Relaxed structures from a DFT study of the recoil ejection of Cl from the surface of a monolayer of MoS2, then modified (added Cl: 2.9 per nm²)

They can include metastable forms, forms that only their symmetry keeps from distorting, and reference structures, such as a clean host or a free molecule. Many lattices were held, and may come from another functional. Learned potentials proposed many of the starting structures, and made any amorphous part.

A slab (4 Cl, 16 Mo and 32 S atoms, net moment 2 μB), relaxed in r2SCAN:
52
Lattice="12.6927 0 0 -6.3464 10.9922 0 0 0 21.6" pbc="T T F"
S 7.918 0.87 1.926
S 11.129 1.013 1.929
S 9.502 3.719 1.929
S 1.584 0.859 1.973
S 4.748 0.898 1.965
S 0.036 3.719 1.954
S 3.178 3.67 1.998
S 6.336 3.673 1.981
S -1.584 6.421 1.985
S 1.622 6.427 2.037
S 7.903 6.419 2.02
S -3.18 9.144 1.999
S -0.014 9.131 1.991
S 4.76 6.462 2.069
S 3.182 9.158 2.138
S 6.266 9.184 2.225
Mo 9.495 1.863 3.42
Mo 3.17 1.814 3.534
Mo 6.345 1.814 3.511
Mo 0.012 1.88 3.467
Mo -1.584 4.576 3.519
Mo 7.937 4.565 3.543
Mo 1.561 10.046 3.543
Mo -1.588 10.066 3.543
Mo 1.59 4.575 3.566
Mo 4.764 4.571 3.567
Mo -3.167 7.312 3.562
Mo -0.006 7.311 3.565
Mo 6.374 7.294 3.627
Mo -4.723 10.026 3.578
Mo 3.157 7.31 3.667
S 11.089 0.651 4.738
S 7.965 0.925 5.034
S 1.557 0.914 5.071
S 4.767 0.911 5.086
S -0.021 3.636 5.089
S 3.176 3.631 5.109
S 6.359 3.625 5.095
S 9.539 3.61 5.06
S 7.976 6.35 5.135
S -1.59 6.378 5.114
S -3.124 9.142 5.121
S -0.021 9.148 5.102
S 1.546 6.369 5.16
S 4.776 6.36 5.164
S 3.098 9.131 5.239
Cl 6.507 9.07 5.322
S 10.995 0.8 6.813
Mo 3.473 9.93 7.55
Cl 4.563 8.013 8.039
Cl 1.273 10.017 8.053
Cl 4.056 10.853 9.613
